[PBEsol] V₂CrPd [#40]: alloy formation enthalpy from the Pm3̄n parent compounds Cr₃Pd and V₃Pd = -7.767 meV/atom, Poisson's ratio (Hill) = 0.306, longitudinal sound velocity v_l (polycrystalline) = 6.112 km s⁻¹, transverse acoustic velocity v_T in polycrystalline form = 3.232 km s⁻¹, elastic Debye temperature θ_D = 456.6 K